Crystal	Space group	Theory	Remark	Result
TaO<sub>2</sub>(110)/tetragonal GeO<sub>2</sub>(100) junction	-	r²SCAN+rVV10	-	shortest interatomic distance across the interface 1.85 angstrom; interfacial dipole energy -1.05 eV
CaCd<sub>2</sub> (031)	Imma, no. 74	DFT (r2SCAN)	-	WF 3.24 eV
ReSb/a-SiO<sub>2</sub> stack	-	r²SCAN with HSE06 band edges	a learned potential made the glass; doubtful	Schottky barrier to the valence band 4.80 eV
SrPd<sub>2</sub>(110)/Zr<sub>5</sub>Ge<sub>3</sub>(10-10) junction	-	r²SCAN+rVV10	-	ideal work of separation (W<sub>sep</sub>) 3.47 J m-2; shortest interatomic distance across the interface 2.43 angstrom; work function of SrPd<sub>2</sub> minus that of Zr<sub>5</sub>Ge<sub>3</sub> 0.239 eV
Pt(111) contact to LiB<sub>3</sub>O<sub>5</sub>(100)	-	r²SCAN+rVV10 with HSE06 band edges	this method failed a lab check: a barrier's change between two metals on one substrate	Schottky barrier to the conduction band 3.32 eV; Schottky barrier to the valence band 5.10 eV
Fe<sub>3</sub>Si(110)/Bi<sub>2</sub>In<sub>4</sub>S<sub>9</sub>(001) junction	-	r²SCAN+rVV10	-	shortest interatomic distance across the interface 2.23 angstrom; interfacial dipole energy 0.379 eV
HfB<sub>2</sub>(10-11)/AlAs(110) junction	-	r²SCAN+rVV10	-	shortest interatomic distance across the interface 2.08 angstrom; interfacial dipole energy -0.0848 eV
Sr3Ta on amorphous HfO2	-	r²SCAN with HSE06 band edges	a learned potential made the glass; doubtful	Schottky barrier to the valence band 4.57 eV
MgNb<sub>2</sub>O<sub>6</sub>(100)/LaYO<sub>3</sub>(110) junction	-	r²SCAN+rVV10	-	ideal work of separation (W<sub>sep</sub>) 1.56 J m-2; shortest interatomic distance across the interface 1.93 angstrom; interfacial dipole energy 0.939 eV
I-42m V3S(100) on Fm-3m MgO(100), fit 2	-	r²SCAN+rVV10	this method failed a lab check: work of separation	ideal work of separation (W<sub>sep</sub>) 1.03 J m-2
In2Se3-oct/GeSe bilayer	-	r²SCAN+rVV10 with HSE06 band edges	unreliable, as it has next to no gap	band offset CBM(In<sub>2</sub>Se<sub>3</sub>-oct) − CBM(GeSe) -1.56 eV
Ti<sub>2</sub>N(210) contact to TaBO<sub>4</sub>(100)	-	r²SCAN+rVV10 with HSE06 band edges	this method failed a lab check: a barrier's change between two metals on one substrate	Schottky barrier to the conduction band 0.743 eV; Schottky barrier to the valence band 4.55 eV